reactant complex of the gas-phase reaction Ru(chd)(CO)2 + Si(OOH)(OSiH3)3 → RuH(OOSi(OSiH3)3)(chd)(CO)2, singlet; second reactant: a molecular model of a hydroperoxide; surface modeled: silica; chd: 1,3-cyclohexadiene / ωB97X-D3(BJ) / r(H–O) of the scissile bond: 0.97 Å / Mayer bond index of the H-O bond that the reaction cleaves: 0.96 / r(Ru–H) for the bond made in the reaction: 4.71 Å / Ru-H MBO (bond formed on reaction): 0.00 / r(Ru–O) for the bond made in the reaction: 4.43 Å / Ru-O MBO (bond formed on reaction): 0.00
third intermediate in the aqueous cleavage of the Si-N bond of Si(NH2)2F-NHSiH3 (a cluster model of silicon nitride) by water (helped by H2PO4⁻), 3 further explicit waters, etchant at 1 mol/L, associative path; at this point: adduct / ωB97M-V/SMD//B3LYP-D4 / Si–N(leaving group) Wiberg bond index: 0.71 / IAO partial charge of the central Si: 1.81 e / IAO charge q(N) of the leaving atom: -1.16 e / Si-O Wiberg bond order (new bond): 0.71
Si-terminated CoSi<sub>2</sub>(111) with an adlayer of NO, 1.12 nm² cell / optB88-vdW//rev-vdW-DF2 (remark: not checked against measurements) / mean energy of adsorption per adsorbed species at 0.9 nm⁻² (more negative = stronger binding, zero = unbound): -1.73 eV
process e⁻ + IrF<sub>2</sub>(OH) → IrF<sub>2</sub>⁻ + OH (DEA, gas phase) / PBE0-D3(BJ)//ωB97X-D3(BJ) (remark: not checked against measurements) / thermochemical reaction threshold ΔE(0 K): 0.04 eV